We ran MACE-MPA-0 (machine-learned potential) on a neutral Pb vacancy in SnPbSi6 in R3m (32-atom cell, from the pure elements) and found that its formation energy is 0.41 eV.
When Ga4Mo2Sc in I4/mmm is calculated with MACE-MPA-0 (machine-learned potential), the elastic constant C44 is 42.88 GPa.